ZnHgTe2 [R3m] by PET-OMAD-S+D3(BJ) (machine-learned potential) -> formation energy -0.16 eV per atom